Within r²SCAN, Ga2GeSe (No. 122) is found to have a single-axis rms displacement u_rms (Ga, 298 K) of 0.103 Å, a single-axis rms displacement u_rms (Ge, 298 K) of 0.095 Å and a single-axis rms displacement u_rms (Se, 298 K) of 0.091 Å.

Within r2SCAN+rVV10, Se2S (P21) is found to have a single-axis rms displacement u_rms (Se, 298 K) of 0.145 Å and a single-axis rms displacement u_rms (S, 298 K) of 0.150 Å.

Within r²SCAN, SbOF3 (No. 19) is found to have a single-axis rms displacement u_rms (Sb, 298 K) of 0.078 Å, a single-axis rms displacement u_rms (O, 298 K) of 0.104 Å and a single-axis rms displacement u_rms (F, 298 K) of 0.124 Å.

Sr2MnZrS5 (Cmc21) was studied in r²SCAN, where its single-axis rms displacement u_rms (Sr, 298 K) equals 0.113 Å, its single-axis rms displacement u_rms (Mn, 298 K) equals 0.116 Å, its single-axis rms displacement u_rms (Zr, 298 K) equals 0.097 Å and its single-axis rms displacement u_rms (S, 298 K) equals 0.098 Å.

chalcopyrite LiInTe2 (I-42d) was studied in r2SCAN+rVV10, where its single-axis rms displacement u_rms (Li, 298 K) equals 0.175 Å, its single-axis rms displacement u_rms (In, 298 K) equals 0.141 Å and its single-axis rms displacement u_rms (Te, 298 K) equals 0.141 Å.

InSbSe (Cm) was studied in r2SCAN+rVV10, where its single-axis rms displacement u_rms (In, 298 K) equals 0.135 Å, its single-axis rms displacement u_rms (Sb, 298 K) equals 0.163 Å and its single-axis rms displacement u_rms (Se, 298 K) equals 0.131 Å.